Computed values

ZrCuSiP (P4/nmm, No. 129), neutral missing Zr atom (v(Zr)), 32-atom host supercell | DFT-r2SCAN | electronic density of states near the Fermi level (within about 0.4 eV) 0.263 states/eV per atom
TiCuGeSi(100) surface (P4/nmm, No. 129), 7.2-Å-thick slab | DFT-r2SCAN | calculated energy band gap 0.00 eV
Ga3Al2P4Sb (R3m, No. 160) | DFT-PBEsol | lowest Γ-point phonon frequency excluding acoustic modes (imaginary reported as negative) 39.87 cm-1
TiNi2ZnAl4 (I4/mmm, No. 139) | DFT-r2SCAN | electronic density of states near the Fermi level (within about 0.4 eV) 0.404 states/eV per atom
V5Se4(110) surface (I4/m, No. 87), 19.5-Å-thick slab | DFT-PBEsol | surface energy per unit area 0.74 J/m²
ScIn2AlN4 (Amm2, No. 38), Ti-on-Sc substitution (Ti(Sc)), 1-in-4 replacement | DFT-HSE06 | calculated widest gap in the density of states around E_F 2.224 eV | calculated energy gap between occupied and unoccupied states 0.000 eV
RuPtNi3Al3 (Amm2, No. 38) | DFT-r2SCAN | a 2.987 angstrom | cell length b 8.064 angstrom | length of lattice vector c 8.288 angstrom | ρ_calc 9.202 g/cc | mean nearest-neighbour (NN) spacing 2.475 angstrom | mean separation ⟨d⟩ between ruthenium and its 14 closest neighbors 2.734 angstrom
BaMgAl2Si(010) surface (Imm2, No. 44), 9.2-Å-thick slab | SCAN+rVV10 (remark: doubtful: it includes the strain energy of another functional's geometry) | surface energy per unit area 1.01 J/m²